DFT results

Q: What does GGA-PBEsol give for Fe5Li (P4/mmm) (remark: doubtful)?
A: The incompressibility is 124 GPa.

Task: estimate the GGA-PBEsol result for RhCu7 (P4/mmm).
Answer: incompressibility 181 GPa

Task: estimate the GGA-PBEsol result for BaIr₂As₂ (#139).
Answer: incompressibility 96 GPa

Task: estimate the PET-MAD-S 1.6 (machine-learned potential) result for BaWF₆ (#225).
Answer: incompressibility 49 GPa

Q: What does PET-OMAD-S (machine-learned potential) give for Ti₂RuAl₃ (#156) (remark: doubtful: the cell is unstable against strain in DFT)?
A: The incompressibility is 116 GPa.

Task: estimate the GGA-PBEsol result for Li2TaNbO6 (Amm2).
Answer: incompressibility 73 GPa

Q: What does PET-OMat-S+D3(BJ) (machine-learned potential) give for YTi2TaO8 (I-4m2)?
A: The incompressibility is 190 GPa.

Q: What does GGA-PBEsol give for AgIn₂Sn (#99)?
A: The incompressibility is 55 GPa.

Q: What does SevenNet-l3i5 (machine-learned potential) give for SnLa2TiO6 (P21/c)?
A: The incompressibility is 123 GPa.

Q: What does GGA-PBEsol give for La2PtAu (Amm2)?
A: The incompressibility is 84 GPa.

Task: estimate the PET-OMat-S (machine-learned potential) result for MgCo₃Al₂ (#123).
Answer: incompressibility 139 GPa

Task: estimate the GGA-PBEsol result for KNa₂MgH₅ (#71).
Answer: incompressibility 27 GPa

Task: estimate the GGA-PBEsol result for WZrGe₂ (#187).
Answer: incompressibility 158 GPa

Task: estimate the MACE-MPA-0 (machine-learned potential) result for Hf₂ZrAl (#123).
Answer: incompressibility 126 GPa

Task: estimate the MACE-MPA-0 (machine-learned potential) result for magnesium niobate (#12).
Answer: incompressibility 101 GPa

Task: estimate the PET-OMat-S (machine-learned potential) result for HfWSi (#69).
Answer: incompressibility 192 GPa

Q: What does r²SCAN give for Ca₃HgF₈ (#221)?
A: The incompressibility is 94 GPa.

Task: estimate the HSE06 result for MgYSn₂ (#123).
Answer: incompressibility 60 GPa

Q: What does HISS give for Ti2SiGeO8 (I-4m2)?
A: The incompressibility is 266 GPa.

Task: estimate the PET-OMat-S (machine-learned potential) result for LuZr₂N₃ (#164).
Answer: incompressibility 215 GPa

Task: estimate the vdW-DF3-opt2 result for BaSrC₂O₆ (#6).
Answer: incompressibility 55 GPa

Task: estimate the GGA-PBEsol result for Na₂YScSe₂S₂ (#10).
Answer: incompressibility 47 GPa

Task: estimate the GGA-PBEsol result for In₅N₂PAs₂ (#44).
Answer: incompressibility 75 GPa

Q: What does SevenNet-l3i5 (machine-learned potential) give for CdPdNiIn (#216)?
A: The incompressibility is 122 GPa.